Calculated properties

A Zn atom (bonded to 4 O; 3.54 Å from the defect) at an O vacancy (charge +2; the missing O was bonded to 2 In and 1 Zn; nearest metals In at 2.0 Å, In at 2.1 Å, Zn at 2.3 Å, Ga at 3.1 Å and Zn at 3.2 Å) in low-density amorphous InGaZnO4 (5.24 g/cm³) was studied in HSE06 on r2SCAN geometries (remark: such values missed their lab check; a learned potential made the glass; includes a lasting rearrangement of the glass), where its electric quadrupole interaction constant C_Q(⁶⁷Zn) equals 21.0 MHz.